According to HSE06-D3(BJ)//r²SCAN+rVV10 with a CCSD(T) cluster correction, the etch step (*Si)SiHCl2 + HF(g) → *SiH + SiHCl2F(g) (HF breaking the last Si-Si back bond) on Si(111), with one H on each top Si atom (1.15 nm² cell) (remark: not checked against measurements) has an adsorption energy E_ads before reaction (negative = exothermic) of -0.16 eV, a ΔE_rxn with reactants and products at infinite separation of -1.02 eV, a reaction energy before product desorption (relative to isolated reactants) of -1.28 eV and a desorption energy E_des of the volatile product of 0.27 eV.